DFT results

[rev-vdW-DF2] CC(O)CHCO adsorbed on Mo(111): net atoms-in-molecules (AIM) charge of the adsorbate = -2.56 e, work function change upon adsorption at one adsorbate per 1.2 nm² = 0.16 eV, top harmonic vibrational frequency of the adsorbed species = 3015 cm-1
[rev-vdW-DF2] Ru(cyclo[CCHCHCHCH])Cp adsorbed on Ru(0001): net atoms-in-molecules (AIM) charge of the adsorbate = -0.26 e, work function change upon adsorption at one adsorbate per 1.59 nm² = -0.98 eV, top harmonic vibrational frequency of the adsorbed species = 3157 cm-1
[r²SCAN+rVV10] atomic O adsorbed on amorphous SiO2 with 4.1 F per nm², coverage 0.69 per nm² (remark: distant slab atoms move, so it may depend on the cell's size; one small patch, and a learned potential made the glass; the surface is metastable, as it has a lower form; a bond of the surface opens): net QTAIM charge of the adsorbate = -0.83 e, change in vacuum level on adsorption = 0.04 eV, unsigned net spin moment of the adsorbate by Hirshfeld population analysis = 0.00 Bohr magnetons
[r²SCAN+rVV10] Te(SiMe3)2 adsorbed on hydroxylated α-Al2O3(0001), with 15.3 bridging OH per nm², coverage 0.73 per nm², intact: net QTAIM charge of the adsorbate = 0.04 e, change in vacuum level on adsorption = -0.14 eV
[rev-vdW-DF2] NBN/Ir(211) adsorption system: net atoms-in-molecules (AIM) charge of the adsorbate = -0.96 e, work function change upon adsorption at one adsorbate per 1.09 nm² = 0.04 eV, top harmonic vibrational frequency of the adsorbed species = 1148 cm-1
[rev-vdW-DF2] CHCHCCO adsorbed on Cu(111): net atoms-in-molecules (AIM) charge of the adsorbate = -0.72 e, work function change upon adsorption at one adsorbate per 0.9 nm² = -0.26 eV, top harmonic vibrational frequency of the adsorbed species = 2986 cm-1
[r²SCAN+rVV10] HNEt2 adsorbed on Si(100)-(2×1), with one Cl on each dimer atom, coverage 0.85 per nm², intact: net QTAIM charge of the adsorbate = 0.02 e, change in vacuum level on adsorption = -0.33 eV